BEEF-vdW predicts that ZnAuLaAs2 (P3m1) has a density of states N(E) averaged over approximately EF ± 0.4 eV of 0.114 states/eV per atom. SG4 predicts that La6SbBi5 (C2/m) has a density of states N(E) averaged over approximately EF ± 0.4 eV of 0.219 states/eV per atom. PBEsol gives NbTaS4 (I4_1md) a density of states N(E) averaged over approximately EF ± 0.4 eV of 0.512 states/eV per atom and a highest phonon frequency at q = 0 for the cell used in the calculation of 445.3 cm^-1. HSE06 predicts that CaMg5Pt6 (Cmmm) has a density of states N(E) averaged over approximately EF ± 0.4 eV of 0.195 states/eV per atom. r2SCAN predicts that a neutral ruthenium-on-titanium antisite (next to 4 Mo and 4 Ru) in Ru3MoTi4 (P4/mmm) (32-site supercell) has a density of states N(E) averaged over approximately EF ± 0.4 eV of 0.477 states/eV per atom. GAM gives a neutral niobium-on-germanium antisite in NbGeAs (P4/nmm) (24-site supercell) a density of states N(E) averaged over approximately EF ± 0.4 eV of 0.400 states/eV per atom. HSE06 gives Ta2Zn3Al3 (Pmmm) a density of states N(E) averaged over approximately EF ± 0.4 eV of 0.245 states/eV per atom. PBEsol+SOC gives TiS (P63/mmc) a density of states N(E) averaged over approximately EF ± 0.4 eV of 0.558 states/eV per atom.